First-principles data

| Compound | Space group | Case | Functional | Remark | Result |
|---|---|---|---|---|---|
| orthorhombic IrAl<sub>3</sub>(010) surface | Cmcm | 9.5 Å film | DFT-PBEsol | - | surface energy 1.60 J m-2 |
| monoclinic TiSnS<sub>4</sub>(001) surface | P2<sub>1</sub>/c | 12.2 Å film | DFT-r2SCAN | - | calculated minimum vertical band gap 0.497 eV |
| tetragonal BaMgBiF(100) surface | P4/nmm | 13.9 Å film | TM | - | electron affinity χ 2.32 eV |
| hexagonal Ta<sub>4</sub>AuC<sub>2</sub>As | P-6m2 | - | PET-OMat-S (machine-learned potential) | without LO-TO splitting | top zone-centre optical mode 653 cm^-1 |
| tetragonal SnMoO<sub>4</sub>(110) surface | I4<sub>1</sub>md | 4.7 Å film | DFT-PBEsol | not the ground state; doubtful | highest spin magnetic moment among all atomic sites 0.000 μB |
| tetragonal BaGaSbF | P4/nmm | - | PET-MAD-S 1.6 (machine-learned potential) | - | E<sub>f</sub> -1.93 eV/atom |
| tetragonal Ga<sub>2</sub>Se<sub>2</sub>Te | I4<sub>1</sub>md | chlorine incorporated on the tellurium sublattice, 1 in 8 | DFT-r2SCAN | - | a 7.375 Å; c-axis lattice parameter 10.81 Å; mean distance between the dopant and its 2 nearest neighbours 2.401 Å; change in average atomic volume 0.729 % |
| tetragonal ordered Hf<sub>2</sub>In<sub>0.5</sub>Ga<sub>0.5</sub> | P4/mcc | - | TASK | - | density of states within about 0.4 eV of the Fermi energy 0.808 states/eV per atom |